Calculated properties

| compound | theory | remark | result |
|---|---|---|---|
| C_1 on Ir(111) | r2SCAN+rVV10 | - | shortest distance to an Ir atom at the transition state of the lowest-barrier hop 1.85 Å; zTS − z_top(clean) for the lowest-barrier hop 1.26 Å; q_Bader at the saddle point of the easiest hop -0.42 e; size of the adatom's Hirshfeld spin moment at the activated state of the easiest hop 0.00 μB |
| isolated Ir adatom on 2 ML of pseudomorphic Ir on Ru(0001) | r2SCAN+rVV10 | the program warned about an electronic state; the added element's arrangement is assumed | shortest distance to an Ir atom at the transition state of the lowest-barrier hop 2.39 Å; zTS − z_top(clean) for the lowest-barrier hop 1.89 Å; q_Bader at the saddle point of the easiest hop -0.02 e; size of the adatom's Hirshfeld spin moment at the activated state of the easiest hop 1.16 μB |
| a single Rh adatom on two layers of pseudomorphic Ir on Rh(111) | PBEsol | the added element's arrangement is assumed | minimum adatom–Ir distance in the ground-state adsorption geometry 2.48 Å; Δz from the clean surface's topmost atom, at the most stable binding site 1.95 Å; Bader charge at the most stable site 0.09 e; magnitude of the adatom's Hirshfeld magnetic moment (spin only) at the lowest-energy site 0.00 μB; energy cost of moving from the fcc to the hcp hollow -0.010 eV |